wurtzite GaN, point defect Ag_Ga, charge 0, spin 1, about Cs symmetry, nucleus: Ga with 4 N at 1.92 to 1.96 Å, 3.86 Å from the atom with the most spin, mean of 2 alike
functional: DD-PBE0 on HSE06 geometries
e²qQ/h for ⁶⁹Ga: 5.60 MHz
Voronoi spin population of the atom: 0.003 electrons